{"compound": "PbLi4GeO6", "space_group": "#5", "method": "r2SCAN meta-GGA", "electrons per atom (filled shells, Pb 6s)": 0.9, "band centre from the valence band top (filled shells, Pb 6s) [eV]": -6.87, "electrons per atom (filled shells, Pb 6p)": 0.9, "band centre from the valence band top (filled shells, Pb 6p) [eV]": -3.34, "electrons per atom (filled shells, Ge 4s)": 0.6, "band centre from the valence band top (filled shells, Ge 4s) [eV]": -6.70}